Computed values

1. CoNb (Pnma): r2SCAN meta-GGA formation energy -0.1 eV/atom
2. CoIrLa6 (R-3), substitutional palladium on the cobalt site (Pd_Co), 1 in every 4 substituted: AM05 (remark: doubtful: it includes the strain energy of another functional's geometry) substitution energy -0.8 eV
3. Pd4La2Ge3As (P4mm), neutral germanium-site vacancy (V_Ge) (site 3 of 3), 30-atom supercell, elemental reference states: SevenNet-0 (machine-learned potential) formation energy 1.3 eV
4. InBi2S4I (C2/m), (010) surface, 9.8 Å thick layer: DFT (PBEsol) electron affinity 4.2 eV
5. Mg3ZnGa2P2N8 (P1): HSE06 hybrid DFT formation energy -0.8 eV/atom
6. CoFe7 (Fmmm): PET-OMat-S (machine-learned potential) shear modulus (Hill average) 75.75 GPa, Young's modulus (Hill average) 159.8 GPa, Poisson's ratio (Hill average) 0.055, longitudinal speed of sound in a polycrystal 4.290 km/s, transverse speed of sound in a polycrystal 2.945 km/s, elastic Debye temperature 433.4 K
7. KCsSeF6 (P312), neutral interstitial cesium (Cs_i), 27-atom supercell, elemental reference states: r2SCAN meta-GGA (remark: doubtful) formation energy -0.5 eV
8. Nb3TiC2As2 (P3m1), (11-20) surface, 8.2 Å thick layer: HSE06 hybrid DFT density of states within about 0.2 eV of the Fermi level 0.391 states/eV per atom
9. TiZnBaSe4 (P4/nbm), (101) surface, 9.6 Å thick layer: HSE06 hybrid DFT mean distance to the nearest neighbour 2.497 Å, distance between the film's outermost nuclei 9.372 Å, shortest distance between two atoms 2.327 Å
10. MoZr3HfC5 (R3m): r2SCAN meta-GGA density of states within about 0.4 eV of the Fermi level 0.218 states/eV per atom
11. ordered MoS0.5Se1.25Te0.25 (Pm): rev-vdW-DF2 calculated widest gap near the Fermi level 0.676 eV, calculated gap between filled and empty levels 0.676 eV
12. PdRbCsSe2 (Imm2), (010) surface, 11.4 Å thick layer: HSE06 hybrid DFT surface energy 0.4 J/m2